Calculated properties

r2SCAN meta-GGA run on Sc4AsSe3 in P63/mmc finished: rigidity modulus = 55 GPa, Young's modulus E = 136 GPa
r2SCAN meta-GGA run on O₁₆V₇W in No. 69 finished: rigidity modulus = 115 GPa, Young's modulus E = 296 GPa
r2SCAN meta-GGA run on FK₅O₂₇V₁₀ in No. 6 finished: rigidity modulus = 19 GPa, Young's modulus E = 49 GPa
r2SCAN+rVV10 run on H₈I₁₀In₈NP in No. 81 finished: rigidity modulus = 5.9 GPa, Young's modulus E = 15.7 GPa